Si-H cleavage reaction between the F⁻ anion and silicon in aqueous media (cluster model: Si(SiH3)(OH)2-H), 3 additional explicit water molecules, 1 M etchant, associative mechanism by LC-ωPBE-D3(BJ)/SMD//B3LYP-D4 (remark: this method missed its lab check) -> ΔG of the product complex vs. separated reactants (25 °C) -54.5 kJ/mol